formula	space group	system	method	remark	result
amorphous gallium-zinc oxide (5:1 Ga:Zn)	-	O vacancy (charge +1; the missing O was bonded to 3 Ga; nearest metals Ga at 1.5 Å, Ga at 1.9 Å, Ga at 2.2 Å, Ga at 3.2 Å and Ga at 3.6 Å)	HSE06 on r2SCAN geometries	not checked against measurements; a learned potential made the glass; this form is never the stable one in HSE06	standard deviation of the whole ESR pattern from In, Ga and H hyperfine splittings 71.9 mT; standard deviation of the whole ESR pattern from In, Ga and H hyperfine splittings (without the nucleus that adds most) 38.0 mT; participation ratio of the spin (as a share of a cell of about 170 atoms) 0.042
gas-phase dissociative ionization e⁻ + MoCl3(NEtMe) → MoCl2(NEtMe) + Cl⁺ + 2 e⁻	-	-	ωB97M-V//ωB97X-D3(BJ)	not checked against measurements	thermochemical threshold energy at 0 K 16.37 eV
gas-phase dissociation HfCl(OEt) → HfCl + OEt	-	-	PBE0-D3(BJ)//ωB97X-D3(BJ)	not checked against measurements; the spin-orbit correction may lower a closed shell slightly too much; a structure keeps a stray imaginary mode	bond dissociation energy at 0 K 5.15 eV
single La interstitial in amorphous SiO2 containing one OH group for every six Si atoms	-	charge +1, mean over cells	PBEsol on r2SCAN geometries	not checked against measurements; the glass is a bond-switching model; charge or spin leaves the guest in some cells; a saddle is unconfirmed; a lower path may be missing	barrier to migrate 10 Å from its lowest site 4.81 eV
bare W(110)	-	MoCl5 adsorbed on a full inhibitor layer of butanethiol (bound by BuSH → C4H9* + S* + ½ H2; 2.7 per nm²), 1.48 nm² cell	transition-state theory on rev-vdW-DF2//r2SCAN+rVV10	not checked against measurements; the inhibitors move aside, over an unknown barrier; with estimated vibrations	Arrhenius activation energy of molecular desorption (400 °C) 4.17 eV; log10 of the rate constant of molecular desorption in s⁻¹ (250 °C) -21.6; log10 of the rate constant of molecular desorption in s⁻¹ (400 °C) -12.6; log10 of the rate constant of molecular desorption in s⁻¹ (550 °C) -6.9
β-Si3N4(0001) (6.0 NH2/nm², 6.0 NH/nm²)	-	O atom (bonded to N of the surface; accepting 2 H bonds from N) of adsorbed atomic O, coverage 0.67 per nm²	r2SCAN ΔSCF on r2SCAN+rVV10 geometries	its lab check passed, but had no case like this; at best metastable, as a reacted form is lower	core-level O 1s binding energy (from the vacuum level of the adsorbate-free surface, calibrated to one measured line) 534.54 eV
CrCp2 adsorbed on hydroxylated α-Al2O3(0001), with 15.3 bridging OH per nm²	-	coverage 0.73 per nm², intact	r2SCAN+rVV10	not checked against measurements	adsorption energy (negative if bound) -0.79 eV
InP	-	P vacancy adjacent to an interstitial H atom, charge +2, atom: In with 1 H at 1.86 Å and 3 P at 2.56 Å, 1.9 Å from the defect	r2SCAN ΔSCF	such values missed their lab check, which had only other elements; one k-point can split like atoms by about 0.3 eV	core-level In 3d binding-energy shift (relative to the perfect crystal) 0.53 eV; initial-state part of the In 3d shift (relative to the perfect crystal) 0.49 eV; final-state (screening) part of the In 3d shift (relative to the perfect crystal) 0.04 eV
cubic C	Fd-3m	N substitutional, charge +1, no free-carrier scattering, 1e20 defects/cm³	PBEsol (partly with r2SCAN force constants) + T-matrix and Boltzmann transport	the same calculation in r2SCAN missed its lab check on dopants that give free carriers	lattice thermal conductivity at 300 K (with only the defect's mass change) 2220 W/(m K); lattice thermal conductivity at 300 K (with only the defect's force-constant change) 1980 W/(m K)
Cu(111) (clean surface)	-	reaction Hf(NMe2)4 → C8H23HfN4* + H* (by C-H scission; Hf(NMe2)4 = tetrakis(dimethylamido)hafnium) at a full inhibitor layer of benzotriazole (bound by benzotriazole → C6H4N3* + ½ H2; 4.7 per nm²), less one molecule per cell,, 1.48 nm² cell, gas at 10 Pa	transition-state theory on r2SCAN+rVV10	not checked against measurements; assumes that the H is carried off; the inhibitors move aside, over an unknown barrier; with estimated vibrations	log10 of the net rate per site in s⁻¹, ignoring competing reactions (150 °C) -16.3; log10 of the net rate per site in s⁻¹, ignoring competing reactions (250 °C) -14.2; log10 of the net rate per site in s⁻¹, ignoring competing reactions (350 °C) -12.8
the gas-phase reaction SiF3(NHtBu) → SiF3(NH2) + Me2C=CH2	-	-	r2SCAN-D4//PBE0-D3(BJ)	not checked against measurements	reaction enthalpy at 298 K 65.3 kJ/mol
bare m-HfO2(-111)	-	gain peak (mostly the antisymmetric deformation of CH3 bonded to N; the higher in wavenumber of 2 such) in the infrared difference spectrum (after less before, reacting groups only, field normal to the surface, 20 cm-1 line width) of the step SiMe3(NMe2) → SiMe3* + NMe2*, 1.3 nm² cell	r2SCAN+rVV10	such values missed their lab check in r2SCAN+rVV10; the product may have lower forms	harmonic wavenumber 1538 cm-1
polar orthorhombic (Pca21) ZrO2 with Er on 6.25% of the cation sites and compensating vacancies on 1.56% of the O sites	-	(001) film at 0% biaxial strain, one quasi-random Zr30Er2O63 cell, single domain, axis 1 the long one and 3 along the polarization as counted from fluorite	DFT (PBEsol)	not checked against measurements	piezoelectric constant e33 -1.37 C/m²; piezoelectric constant e31 -1.14 C/m²; piezoelectric constant e32 -1.63 C/m²; piezoelectric constant e15 -0.18 C/m²; piezoelectric constant e24 0.75 C/m²
SiO2 on strained Si0.75Ge0.25(110) lattice-matched in plane to Si	-	Si atom (bonded to 1 O at 1.66 Å and 3 Si at 2.33 to 2.37 Å; 0.7 Å into the Si0.75Ge0.25 from the interface) in a stack	HSE06 hybrid DFT	one small model of the interface	intrinsic-atomic-orbital (IAO) charge of Si (ground state) 0.51 e
reaction Ru(cyclo[CCHCHCHCHCH])(chd)* → Ru(chd)* + cyclo[CCHCHCHCHCH]* on Ru(0001) precovered with 7.5 CO per nm²	-	1.59 nm² cell, chd: 1,3-cyclohexadiene	harmonic transition-state theory on rev-vdW-DF2	this method missed its lab check on clean surfaces' barriers	log10 of the forward rate constant in s⁻¹ (200 °C) 6.8; log10 of the forward rate constant in s⁻¹ (300 °C) 7.8; log10 of the forward rate constant in s⁻¹ (400 °C) 8.6; log10 of the backward rate constant in s⁻¹ (300 °C, per site at unit coverages) 8.8
the transition state of the gas-phase reaction Hf(CH3O)(MeCp)2(CH3) + cyclo[NHSiH2NHSiH2] → Hf(NHSiH2NHSiH2OCH3)(MeCp)2(CH3)	-	singlet path, step 2 of 2; second reactant: a molecular model of a silazane ring of two Si; surface modeled: silicon nitride	ωB97X-D3(BJ)	-	Hf-O distance (bond that the reaction breaks) 2.80 Å; Hf-O Mayer bond order (bond that the reaction breaks) 0.11; Si-N distance (bond that the reaction breaks) 2.38 Å; Si-N Mayer bond order (bond that the reaction breaks) 0.31; Hf-N distance (bond that the reaction forms) 2.15 Å; Hf-N Mayer bond order (bond that the reaction forms) 0.80
amorphous mixed oxide of indium, gallium and zinc in the atomic proportions 3:1:2	-	O atom (bonded to 1 In, 1 Ga and 1 Zn at 1.86 to 2.13 Å), defect-free, quenched sample 1	r2SCAN with semicore states	such values missed their lab check; a learned potential made the glass	quadrupole coupling C_Q of ¹⁷O 3.85 MHz
cubic Fe	Im-3m	substitutional Cr on the Fe site at the 1/2⟨111⟩ edge dislocation, Burgers vector 1/2⟨111⟩, line along ⟨112⟩, glide plane (110), one defect per 7.0 Å of line	RPBE	the same calculation in r2SCAN missed its lab check; only the best place tried, as it's hardly bound or is repelled; functionals differ widely in iron	binding energy to the dislocation (positive if they attract) -0.04 eV
the reaction SiBr* → Br* + Si* on Si-terminated HfSi(210) (axes b < c < a)	-	-	RPBE//rev-vdW-DF2	-	activation barrier from the adsorbed reactant 0.14 eV
AlBrI⁻ formation by gas-phase elimination of atomic Br from AlBr2I⁻	-	-	ωB97M-V//ωB97X-D3(BJ)	not checked against measurements	dissociation energy at 0 K 2.99 eV
amorphous In-Ga oxide (In:Ga = 1:1)	-	In atom (bonded to 6 O at 2.10 to 2.38 Å), defect-free, quenched sample 3	HSE06 on r2SCAN geometries	such values missed their lab check, which had only other elements; a learned potential made the glass	quadrupole coupling C_Q of ¹¹⁵In -200 MHz
an O vacancy in amorphous InGaZnO4 of low density (4.75 g/cm³)	-	168-atom sample no. 7	HISS + transition-state theory with r2SCAN prefactors	a learned potential made the glass; not checked against measurements	log10 of the defect's diffusivity in cm²/s (at 100 °C, Fermi level at the conduction band minimum, with trapping at charge 0) -40.3; log10 of the defect's diffusivity in cm²/s (at 200 °C, Fermi level at the conduction band minimum, with trapping at charge 0) -32.4; log10 of the defect's diffusivity in cm²/s (at 300 °C, Fermi level at the conduction band minimum, with trapping at charge 0) -27.3; log10 of the defect's diffusivity in cm²/s (at 400 °C, Fermi level at the conduction band minimum, with trapping at charge 0) -23.7
gas-phase reaction IrCp(C2H4)2 → Ir(C2H4)2 + Cp	-	-	PBE0-D3(BJ)	-	shortest Ir-C distance to the leaving ligand in the reactant 2.180 Å; longest Ir-C distance to the leaving ligand in the reactant 2.259 Å; total Wiberg-Mayer bond order to the leaving ligand 1.27; Bader charge on the leaving ligand in the reactant -0.21 e; electronic dissociation energy to unrelaxed fragments 530 kJ/mol
Hf(MeCp)2Me(OMe) adsorbed on TiN(111), with a full layer of O in the places of the next N, and H on one O in three	-	coverage 0.62 per nm², intact	r2SCAN+rVV10	an idealized termination	shortest hydrogen bond (O-H···O, from the surface's H to the acceptor) 1.66 Å; largest change in Hf-O bond length on adsorption 0.081 Å; largest change in Hf-C bond length on adsorption -0.047 Å; largest change in C-O bond length on adsorption 0.036 Å